Simulation summary

Crystal & Symmetry & Case & Method & Remark & Result & lab value \\
\hline
tetragonal magnesium cadmium telluride Mg$_{3}$CdTe$_{4}$ & P$\bar{4}$m2 & calculated at 300 K & r2SCAN+rVV10 & - & lattice thermal conductivity 6.0 W/(m K); isotopically pure lattice thermal conductivity 6.1 W/(m K); lattice thermal conductivity in 100 nm grains 2.8 W/(m K); lattice thermal diffusivity 5.1 mm²/s; isochoric heat capacity 1.17 MJ/(m³ K); heat capacity weighted anharmonic linewidth percent of frequency 1.2 & - \\
Al5P3Se3 & Pmm2 & at 600 K & r2SCAN & - & frequency below which heat is carried in 100 nm grains (50%) 90 cm-1; frequency below which heat is carried in 100 nm grains (90%) 197 cm-1 & - \\
rhombohedral CaSc(BO$_{3}$)$_{2}$ & R$\bar{3}$ & - & r2SCAN & - & mean on site force constant (Ca) 91 N/m; mean on site force constant (Sc) 126 N/m; mean on site force constant (B) 516 N/m; mean on site force constant (O) 277 N/m & - \\
alpha-aluminum oxide & - & - & r2SCAN & - & static dielectric constant 9.9 & static permittivity = 10 (α, ceramic) \\
triclinic manganese vanadium sulfide Mn$_{2}$VS$_{4}$ & P$\bar{1}$ & - & r2SCAN & - & mean phonon frequency (Mn) 179 cm-1; mean phonon frequency (V) 193 cm-1; mean phonon frequency (S) 250 cm-1 & - \\
orthorhombic Cu$_{2}$SiS$_{3}$ & Fdd2 & - & r2SCAN & without LO-TO splitting & highest zone-center phonon 571 cm-1 & - \\
triclinic LiC$_{5}$H$_{3}$O$_{4}$N$_{2}$·H$_{2}$O & P1 & - & r2SCAN and r2SCAN+rVV10 & - & largest Pockels coefficient 1.68 pm/V; largest n3r 7.86 pm/V; largest n3r over the permittivity along the field 1.82 pm/V & - \\
orthorhombic Ho-Au-Al compound HoAuAl & Pnma & - & r2SCAN & - & electron phonon coupling lambda 0.50; three lowest branches share of lambda 21 %; superconducting temperature without 4f moments 0.84 K; superconducting temperature anisotropic without 4f moments 0.95 K; superconducting temperature by McMillan's formula without 4f moments 0.98 K; superconducting temperature by Allen and Dynes formula without 4f moments 1.0 K & - \\